Computed values

At the r2SCAN with HSE06 band edges level, a substitutional N impurity at the P site (NP) in marcasite-type iron diphosphide [Pnnm, no. 58] (growth conditions most conducive to defect formation) shows a defect formation energy at mid-gap of 2.90 eV.
According to r2SCAN with HSE06 band edges, Pt on Zr's site in Ba2PtZrO6 [Fm-3m] (in the growth that favours it most) (remark: further charges may be stable) has a defect formation energy at mid-gap of 2.36 eV.